{"compound": "NiCo3Si8", "space_group": "Pm-3m, #221", "system": "Si_i migration, path: the easiest", "method": "r²SCAN on a learned potential's paths", "migration barrier Em [eV]": 1.85}
{"compound": "BaSr3Cu2", "space_group": "C2/m", "method": "r²SCAN+rVV10", "cell volume per atom [A^3/atom]": 39.4}
{"compound": "SnFeCu2S4(0 0 1) slab", "space_group": "I-42m, #121", "system": "terminated by half a layer of Cu over 2 S", "method": "r²SCAN", "magnetic moment within the atomic spheres of the uppermost Fe atoms [Bohr magnetons]": 3.27}
{"compound": "groatite (NaCaMn2H2P3O12)", "system": "(0 1 0) slab, terminated by Na over half a layer of H4O4 and 2 O, from the bulk band edges", "method": "r²SCAN+U", "E_vac − E_VBM [eV]": 5.66}